Calculated properties

## cubic lithium antimonide
DFT (PBEsol) results
remark: without LO-TO splitting
highest zone-center phonon frequency: 344 cm⁻¹